Computed values

a free-standing (100) film of 8 cation layers cut from tetragonal (P42/nmc) HfO2, indexed on a 3.6 × 3.6 × 5.2 Å cell, at +3% biaxial strain, bare
functional: r2SCAN+rVV10
remark: not checked against measurements; the film left that phase as it relaxed, and what it became depends on the search
excess stress per face along the cell's 5.31 Å edge (positive if tensile): -6.99 N/m
excess stress per face perpendicular to the cell's 5.31 Å edge (positive if tensile): 10.54 N/m
magnitude of the shear excess stress per face along the cell's 5.31 Å edge: 0.03 N/m